r2SCAN meta-GGA predicts that monoclinic NaAlSe₂ in C2/m (remark: doubtful) has a hole mass (harmonic mean over directions) of 1.589 m_e.
r²SCAN+D3(BJ) predicts that a sheet of Ga2SeS in R3m (2 layers) has a hole mass (harmonic mean over directions) of 3.653 m_e.
HSE06 hybrid DFT predicts that monoclinic Zn₄Hg₄TeSSe₆ in Pm has a hole mass (harmonic mean over directions) of 0.173 m_e and an energy of mixing from Zn2Hg2SSe3 and Zn2Hg2TeSe3 in the R3m structure of 1.050 meV/atom.
BLYP+D3 predicts that a two-dimensional (2D) nanosheet of monoclinic AlPS₄ in C2/m (3-layer-thick film) has a hole mass (harmonic mean over directions) of 1.025 m_e.
optB88-vdW gives tetragonal Cu₂CrS₄ in I-42m (remark: doubtful: the gap is so narrow that the bands may be inverted) a hole mass (harmonic mean over directions) of 0.754 m_e.
r2SCAN meta-GGA predicts that triclinic Ba₄SnGe₃O₁₂ in P1 has a hole mass (harmonic mean over directions) of 3.028 m_e and an energy of mixing from BaGeO3 and BaSnO3 in the P212121 structure of 15.63 meV/atom.
DFT-LDA gives trigonal SrBeSbH in P3m1 a hole mass (harmonic mean over directions) of 0.998 m_e.
DFT (PBEsol) predicts that triclinic Sr₆Al₃GaAs₈ in P1 has a hole mass (harmonic mean over directions) of 0.248 m_e and an energy of mixing from Sr3Ga2As4 and Sr3Al2As4 in the C2/c structure of 0.217 meV/atom.
DFT-LDA predicts that MgAg2SiS4 in Fmm2 (remark: doubtful) has a hole mass (harmonic mean over directions) of 0.622 m_e.
r2SCAN meta-GGA predicts that K4Ca4As3P in I4mm (remark: doubtful) has a hole mass (harmonic mean over directions) of 1.528 m_e.
HSE06 hybrid DFT predicts that monoclinic Lu₄S₅O₃ in Cm has a hole mass (harmonic mean over directions) of 0.963 m_e, a shear modulus (Hill average) of 30.95 GPa, a Young's modulus (Hill average) of 82.88 GPa, a Poisson's ratio (Hill average) of 0.339, a longitudinal speed of sound in a polycrystal of 4.382 km/s and a transverse speed of sound in a polycrystal of 2.164 km/s.
rVV10 gives a two-dimensional (2D) nanosheet of monoclinic Bi₄Sb₂Se₄Te₅ in Cm (layer count 1) a hole mass (harmonic mean over directions) of 0.567 m_e.
DFT (PBEsol) predicts that cubic Ti₄Fe₃RuAl₈ in P-43m has a hole mass (harmonic mean over directions) of 0.850 m_e and an energy of mixing from TiRuAl2 and TiFeAl2 in the F-43m structure of 1.984 meV/atom.
r²SCAN+SOC gives monoclinic Cs₂ZrCl₄Br₂ in C2/m a hole mass (harmonic mean over directions) of 3.106 m_e.
MVS gives monoclinic Sn₂Ge₂S₃Se₅ in Pm (remark: doubtful) a hole mass (harmonic mean over directions) of 0.522 m_e.
N12 gives orthorhombic In₄AlP₄Sb in Imm2 (remark: doubtful) a hole mass (harmonic mean over directions) of 0.143 m_e.